Calculated properties

Compound; Functional; Remark; Result
amorphous Ge28Te45S17Se10; r2SCAN+rVV10; a learned potential made the glass; "harmonic heat capacity (100 K) 0.192 J/(g K); harmonic heat capacity (150 K) 0.226 J/(g K); harmonic heat capacity (200 K) 0.243 J/(g K); harmonic heat capacity (250 K) 0.253 J/(g K); harmonic heat capacity (300 K) 0.259 J/(g K); harmonic heat capacity (400 K) 0.265 J/(g K)"
amorphous Si58Mg34Ca8 oxynitride with 24% N; r2SCAN+rVV10; a learned potential made the glass; "Cahill-Pohl minimum thermal conductivity at 300 K 1.3 W/(m K); Cahill-Pohl minimum thermal conductivity at high temperature 1.6 W/(m K); longitudinal speed of sound 7.08 km/s; transverse speed of sound 4.02 km/s"